Computed values

When the gas-phase conversion of Ti(OH)I3 to Ti(OH)2I2 via protonolysis by H2O with release of HI is calculated with transition-state theory with Eckart tunneling on ωB97M-V//ωB97X-D3(BJ) (remark: this method missed its lab check on rates; a structure keeps a stray imaginary mode), the decadic logarithm of the reaction rate constant in cm³ per molecule per second at 100 °C in the high-pressure limit is -17.8, the decadic logarithm of the reaction rate constant in cm³ per molecule per second at 200 °C in the high-pressure limit is -16.9, the decadic logarithm of the reaction rate constant in cm³ per molecule per second at 300 °C in the high-pressure limit is -16.2 and the decadic logarithm of the reaction rate constant in cm³ per molecule per second at 400 °C in the high-pressure limit is -15.7. When the gas-phase insertion SiBr4 + SiF2 → SiBr3SiBrF2 is calculated with transition-state theory with Eckart tunneling on ωB97M-V//ωB97X-D3(BJ) (remark: this method missed its lab check on rates; may be far slower at low pressure), the decadic logarithm of the reaction rate constant in cm³ per molecule per second at 100 °C in the high-pressure limit is -24.2, the decadic logarithm of the reaction rate constant in cm³ per molecule per second at 200 °C in the high-pressure limit is -22.1, the decadic logarithm of the reaction rate constant in cm³ per molecule per second at 300 °C in the high-pressure limit is -20.7 and the decadic logarithm of the reaction rate constant in cm³ per molecule per second at 400 °C in the high-pressure limit is -19.7. When the ligand redistribution WH3Br2(g) + SiH4(g) → WH4Br(g) + SiH3Br(g) is calculated with transition-state theory with Eckart tunneling on CCSD(T)//ωB97X-D3(BJ) (remark: not checked against measurements; strong spin-orbit coupling is left out; its basis overbinds saddles with such heavy atoms, so the barrier is probably too low), the decadic logarithm of the reaction rate constant in cm³ per molecule per second at 100 °C in the high-pressure limit is -22.7, the decadic logarithm of the reaction rate constant in cm³ per molecule per second at 200 °C in the high-pressure limit is -20.8, the decadic logarithm of the reaction rate constant in cm³ per molecule per second at 300 °C in the high-pressure limit is -19.5 and the decadic logarithm of the reaction rate constant in cm³ per molecule per second at 400 °C in the high-pressure limit is -18.6. We ran transition-state theory with Eckart tunneling on r2SCAN-D4//ωB97X-D3(BJ) on the gas-phase abstraction Cu(hfac)(cod) + H → Cu(cyclo[CH2CH2CHCHCH2CHCHCH])(hfac) + H2 (cod: 1,5-cyclooctadiene, hfac: hexafluoroacetylacetonate) (remark: not checked against measurements) and found that its decadic logarithm of the reaction rate constant in cm³ per molecule per second at 100 °C in the high-pressure limit is -9.2, its decadic logarithm of the reaction rate constant in cm³ per molecule per second at 200 °C in the high-pressure limit is -9.4, its decadic logarithm of the reaction rate constant in cm³ per molecule per second at 300 °C in the high-pressure limit is -9.6 and its decadic logarithm of the reaction rate constant in cm³ per molecule per second at 400 °C in the high-pressure limit is -9.7. We ran transition-state theory with Eckart tunneling on PBE0-D3(BJ)//ωB97X-D3(BJ) on the gas-phase silylation reaction HfI4 + SiHCl3 → Hf(SiCl3)I3 + HI (remark: not checked against measurements) and found that its decadic logarithm of the reaction rate constant in cm³ per molecule per second at 100 °C in the high-pressure limit is -37.7, its decadic logarithm of the reaction rate constant in cm³ per molecule per second at 200 °C in the high-pressure limit is -32.8, its decadic logarithm of the reaction rate constant in cm³ per molecule per second at 300 °C in the high-pressure limit is -29.6 and its decadic logarithm of the reaction rate constant in cm³ per molecule per second at 400 °C in the high-pressure limit is -27.3. When the gas-phase protolysis Al(CH3)2(OH) + H2O → Al(CH3)(OH)2 + CH4 is calculated with transition-state theory with Eckart tunneling on PW6B95-D3(BJ)//ωB97X-D3(BJ) (remark: the same calculation in ωB97M-V missed its lab check on rates; overstated, as the saddle lies below the reactants), the decadic logarithm of the reaction rate constant in cm³ per molecule per second at 100 °C in the high-pressure limit is -13.2, the decadic logarithm of the reaction rate constant in cm³ per molecule per second at 200 °C in the high-pressure limit is -13.2, the decadic logarithm of the reaction rate constant in cm³ per molecule per second at 300 °C in the high-pressure limit is -13.2 and the decadic logarithm of the reaction rate constant in cm³ per molecule per second at 400 °C in the high-pressure limit is -13.2. We ran transition-state theory with Eckart tunneling on PW6B95-D3(BJ)//ωB97X-D3(BJ) on the gas-phase conversion of WO(NH2)3F to WO(NH2)4 via protonolysis by NH3 with release of HF (remark: the same calculation in ωB97M-V missed its lab check on rates) and found that its decadic logarithm of the reaction rate constant in cm³ per molecule per second at 100 °C in the high-pressure limit is -25.7, its decadic logarithm of the reaction rate constant in cm³ per molecule per second at 200 °C in the high-pressure limit is -22.5, its decadic logarithm of the reaction rate constant in cm³ per molecule per second at 300 °C in the high-pressure limit is -20.7 and its decadic logarithm of the reaction rate constant in cm³ per molecule per second at 400 °C in the high-pressure limit is -19.5. When the gas-phase protolysis Sc(Me-amd)Cp2 + HCl → Sc(Me-amd)CpCl + CpH (Me-amd: N,N'-dimethylacetamidinate) is calculated with transition-state theory with Eckart tunneling on PBE0-D3(BJ)//ωB97X-D3(BJ) (remark: the same calculation in ωB97M-V missed its lab check on rates; a lower saddle may exist), the decadic logarithm of the reaction rate constant in cm³ per molecule per second at 100 °C in the high-pressure limit is -17.5, the decadic logarithm of the reaction rate constant in cm³ per molecule per second at 200 °C in the high-pressure limit is -16.8, the decadic logarithm of the reaction rate constant in cm³ per molecule per second at 300 °C in the high-pressure limit is -16.2 and the decadic logarithm of the reaction rate constant in cm³ per molecule per second at 400 °C in the high-pressure limit is -15.8. When the gas-phase conversion of In(CH3)3 to In(CH3)2(PH2) via protonolysis by PH3 with release of CH4 is calculated with transition-state theory with Eckart tunneling on r2SCAN-D4//ωB97X-D3(BJ) (remark: the same calculation in ωB97M-V missed its lab check on rates), the decadic logarithm of the reaction rate constant in cm³ per molecule per second at 100 °C in the high-pressure limit is -25.5, the decadic logarithm of the reaction rate constant in cm³ per molecule per second at 200 °C in the high-pressure limit is -23.1, the decadic logarithm of the reaction rate constant in cm³ per molecule per second at 300 °C in the high-pressure limit is -21.4 and the decadic logarithm of the reaction rate constant in cm³ per molecule per second at 400 °C in the high-pressure limit is -20.2. When the gas-phase reaction of SiH(N(CH3)2)3 and BH3 yielding SiH2(N(CH3)2)2 and BH2N(CH3)2 is calculated with transition-state theory with Eckart tunneling on r2SCAN-D4//ωB97X-D3(BJ) (remark: not checked against measurements; overstated, as the saddle lies below the reactants), the decadic logarithm of the reaction rate constant in cm³ per molecule per second at 100 °C in the high-pressure limit is -9.2, the decadic logarithm of the reaction rate constant in cm³ per molecule per second at 200 °C in the high-pressure limit is -9.3, the decadic logarithm of the reaction rate constant in cm³ per molecule per second at 300 °C in the high-pressure limit is -9.9 and the decadic logarithm of the reaction rate constant in cm³ per molecule per second at 400 °C in the high-pressure limit is -10.4. When the gas-phase silylation Cu(acac)2 + SiH2Cl2 → Cu(SiHCl2)(acac) + Hacac (Hacac: acetylacetone (enol), acac: acetylacetonate) is calculated with transition-state theory with Eckart tunneling on PW6B95-D3(BJ)//ωB97X-D3(BJ) (remark: not checked against measurements), the decadic logarithm of the reaction rate constant in cm³ per molecule per second at 100 °C in the high-pressure limit is -33.0, the decadic logarithm of the reaction rate constant in cm³ per molecule per second at 200 °C in the high-pressure limit is -29.2, the decadic logarithm of the reaction rate constant in cm³ per molecule per second at 300 °C in the high-pressure limit is -26.7 and the decadic logarithm of the reaction rate constant in cm³ per molecule per second at 400 °C in the high-pressure limit is -24.9. We ran transition-state theory with Eckart tunneling on ωB97M-V//ωB97X-D3(BJ) on the gas-phase reaction Si(CH3)3(NHSi(CH3)3) + SiCl(OSiH3)3 → SiCl(CH3)3 + Si(CH3)3(NHSi(OSiH3)3) (second reactant: a molecular model of a chloride; surface modeled: silica) (remark: not checked against measurements; part of the path wasn't followed, so the barrier may be higher) and found that its decadic logarithm of the reaction rate constant in cm³ per molecule per second at 100 °C in the high-pressure limit is -29.6, its decadic logarithm of the reaction rate constant in cm³ per molecule per second at 200 °C in the high-pressure limit is -27.3, its decadic logarithm of the reaction rate constant in cm³ per molecule per second at 300 °C in the high-pressure limit is -25.7 and its decadic logarithm of the reaction rate constant in cm³ per molecule per second at 400 °C in the high-pressure limit is -24.6.